When the W₃Cr₂ (101) surface (P4/mmm) (film thickness 11.9 Å) is calculated with HSEsol (remark: doubtful: it includes the strain energy of another functional's geometry), the surface formation energy is 3.5 J m⁻².
When the K₂TlPO₄ (100) surface (Imm2) (film thickness 14.2 Å) is calculated with HSE06 hybrid DFT, the surface formation energy is 0.4 J m⁻².